Computed values

Task: estimate the vdW-DF-cx result for tetragonal YLF (remark: doubtful: it includes the strain energy of another functional's geometry).
Answer: formation energy -3.92 eV/atom

Q: What does SCAN+rVV10 give for Hf4Ga2S (#2)?
A: The density of states within about 0.4 eV of the Fermi level is 0.566 states/eV per atom.

Task: estimate the PET-OMat-S (machine-learned potential) result for Pd2PtCu2 (Pm).
Answer: formation energy -0.05 eV/atom

Task: estimate the DFT-LDA result for TaIr (Pmma).
Answer: density of states within about 0.4 eV of the Fermi level 0.781 states/eV per atom

Task: estimate the DFT (PBEsol) result for a (11-20)-oriented surface of Sc4GaC2Sb (#187) (5.0 Å film).
Answer: density of states within about 0.2 eV of the Fermi level 0.418 states/eV per atom

Task: estimate the r2SCAN+rVV10 result for TiCo3 (#194) (remark: doubtful: it includes the strain energy of another functional's geometry).
Answer: formation energy -0.18 eV/atom

Q: What does r2SCAN+D3(BJ) give for LiNa2F4 (#227)?
A: The density of states within about 0.4 eV of the Fermi level is 1.780 states/eV per atom.

Task: estimate the r2SCAN meta-GGA result for the (100) surface of ZrNiCuSi2 (I-4m2) (3.7 Å film).
Answer: mean distance to the nearest neighbour 2.340 Å, distance between the film's outermost nuclei 3.245 Å and shortest distance between two atoms 2.196 Å